Pd3Cd2Se2 (R-3m) by r²SCAN+rVV10 -> formation energy -0.4 eV per atom